Computed values

Hf2Ni2Au(100) slab in P4/mbm, 3.5-Å-thick slab; r²SCAN; work function Φ: 3.98 eV
YbPt3(111) slab in Pm-3m, 9.3-Å-thick slab; SOGGA; work function Φ: 4.24 eV
NbMoS2Se2, atomically thin sheet; WC (remark: doubtful); work function Φ: 5.63 eV
Hf3Co2NiSi3 in P3m1, (11-20) surface, 5.9 Å film; r²SCAN+rVV10; work function Φ: 4.21 eV
BaSrCu2Si2, (11-20) film, about 8 Å thick; r²SCAN; work function Φ: 3.14 eV
Zr8NO2(10-10) slab in P-3m1, 17.5-Å-thick slab; PBEsol; work function Φ: 3.19 eV
ScZr4Ru5(110) slab in P4/mmm, 9.1-Å-thick slab; PBEsol; work function Φ: 4.28 eV
Ni2AgSn, (100) film, about 9 Å thick ({0001} on the underlying hexagonal axes), with Sb for the outermost Sn; HSE12; work function Φ: 4.59 eV
Ag4SnSe5, (001)-oriented film, about 8 Å thick, with lead in place of the outermost tin; LDA; work function Φ: 4.88 eV
Nb2RhCo2(100) slab in P4/mbm, 10.1-Å-thick slab; BEEF-vdW; work function Φ: 4.25 eV
TiNb2Mo3(100) slab in Cmm2, 9.5-Å-thick slab; HSE03; work function Φ: 3.67 eV
TaWMo2, (010)-oriented film, around 9 Å in thickness, indices relative to the ordered structure's axes, outermost Mo exchanged for Nb; HISS+SOC; work function Φ: 4.91 eV
Ni2AgCuIn8(110) slab in P422, 4.6-Å-thick slab; HSE06; work function Φ: 4.12 eV
ordered CaSnAs0.5P0.5, (110)-oriented film, about 12 Å thick, with yttrium in place of the outermost calcium; PBEsol; work function Φ: 3.81 eV
CoAuAgSn2(11-20) slab in P3m1, 8.7-Å-thick slab; PBEsol (remark: doubtful: the cells may differ in a second way, such as a distortion that only some of them made, so their differences needn't come from the stated change); work function Φ: 4.35 eV
Cu3In(100) slab in I4/mmm, 3.8-Å-thick slab; r²SCAN; work function Φ: 4.27 eV
Pd4Au2Cu5(100) slab in C2/m, 19.2-Å-thick slab; PBEsol; work function Φ: 4.81 eV
Pd2AuSn4 in R-3m, (10-11) surface, 11.2 Å film; PBEsol (remark: doubtful); work function Φ: 4.34 eV
Au2SnSb2(11-20) slab in R-3m, 8.2-Å-thick slab; MS-B86bl; work function Φ: 4.34 eV
Sc3Pd2In3(10-10) slab in P-62m, 6.4-Å-thick slab; HSE06; work function Φ: 3.73 eV
V2FePt6(10-10) slab in P-62m, 6.4-Å-thick slab; r²SCAN+rVV10 (remark: not the ground state); work function Φ: 5.11 eV
MgGa3(111) slab in Pm-3m, 9.5-Å-thick slab; r²SCAN; work function Φ: 3.92 eV
Nb8Ir(110) slab in I4/mmm, 6.8-Å-thick slab; HSE06; work function Φ: 4.63 eV
diindium selenide(0001) slab in P63/mmc, 22.5-Å-thick slab; r²SCAN; work function Φ: 3.50 eV
FePtCu in Imm2, (100) surface, 6.7 Å film; AM05; work function Φ: 4.25 eV
CoCu5Al in I4mm, (100) surface, 3.9 Å film; r²SCAN; work function Φ: 4.32 eV
BaMg3(110) slab in Fm-3m, 16.5-Å-thick slab; r²SCAN+SOC; work function Φ: 2.59 eV
ZrTa2Si2(100) slab in P4/mbm, 10.3-Å-thick slab; r²SCAN; work function Φ: 4.34 eV
cubic Rb3Bi(110) slab, 15.8-Å-thick slab; PBEsol (remark: doubtful); work function Φ: 2.52 eV
NpRu2Si2(100) slab in I4/mmm, 4.1-Å-thick slab; PBEsol; work function Φ: 4.55 eV
Ta2Mo2CN in P-3m1, (11-20) surface, 9.3 Å film; r²SCAN+SOC; work function Φ: 3.82 eV
Nb8Ni(100) slab in I4/mmm, 4.8-Å-thick slab; BEEF-vdW; work function Φ: 3.93 eV